DFT results

adsorbate-free Ru (0001) facet, Cl atom (bonded to 3 Ru of the surface) of the adsorbed product of the step MoO2Cl2 → MoO2Cl* + Cl*, areal coverage of 0.99 per square nanometer by PBEsol ΔSCF on r2SCAN+rVV10 geometries (remark: not checked against measurements; the product may have lower forms) -> core-level Cl 2p3/2 binding-energy shift (relative to Cl bonded to Mo in gaseous MoO2Cl2, after adding the adsorbate-free surface's work function) -2.48 eV
clean CoSi$_{2}$(111) surface with Si–Co–Si trilayer termination, Cl atom (bonded to Ti, and to Si of the surface; one of 2 alike) of intact adsorbed TiCl4, areal coverage of 0.91 per square nanometer by r2SCAN ΔSCF on r2SCAN+rVV10 geometries (remark: not checked against measurements; at best metastable, as a reacted form is lower) -> core-level Cl 2p3/2 binding-energy shift (relative to Cl bonded to Ti in gaseous TiCl4, after adding the adsorbate-free surface's work function) -1.98 eV, initial-state part of the Cl 2p3/2 shift (relative to Cl bonded to Ti in gaseous TiCl4, after adding the adsorbate-free surface's work function) 0.52 eV, final-state (screening) part of the Cl 2p3/2 shift (relative to Cl bonded to Ti in gaseous TiCl4, after adding the adsorbate-free surface's work function) -2.50 eV